First-principles data

crystal	symmetry	case	functional	result
Sn₃S₂I₂	C2/m	-	hybrid DFT (HSE06)	formation enthalpy -0.5 eV per atom
SrMgAgSn₂	I4̄m2	+3% uniaxial strain along [001]	WC	theoretical band gap 0.0 eV
CdLaZnIn2	I4mm	-	hybrid DFT (HSE06)	mean density of states in a window of roughly ±0.2 eV centred on EF 0.206 states/eV per atom
LaNiBi	F-43m	-	PET-OMat-S (machine-learned potential)	softest optical mode frequency at q = 0 (negative if unstable) 114.8 1/cm